Computed values

Q: What does HSE give for the (Al$_{\mathrm{Si}}$ + C$_{\mathrm{i}}$) complex in diamond cubic silicon (charge 0, spin 1/2, about C2v symmetry, nucleus: Si with 1 C at 1.82 Å and 3 Si at 2.33 to 2.46 Å, 1.82 Å from the atom with the most spin, mean of 2 alike) (remark: the isotropic part lacks core polarization)?
A: The Fermi-contact hyperfine coupling a for silicon-29 is 32.5 MHz and the ²⁹Si anisotropic HFCC A$_{aniso}$ (A∥ = A$_{iso}$ + 2A_aniso) is -0.53 MHz.

Task: estimate the r²SCAN result for an O atom (bonded to 2 Ga and 1 Zn; 2.83 Å from the defect) at an O vacancy holding one H (charge -1; as H on metal; the missing O was bonded to 1 In and 3 Ga; nearest metals Ga at 2.0 Å, Ga at 2.2 Å, Ga at 2.5 Å, In at 2.5 Å and In at 2.9 Å) in amorphous InGaZnO$_4$ (remark: such values missed their lab check; a learned potential made the glass; metals trap two of the electrons, and in HSE06 such forms are almost never as stable as charge +1).
Answer: nuclear quadrupole coupling constant C_Q of ¹⁷O 5.12 MHz and electric field gradient asymmetry parameter 0.62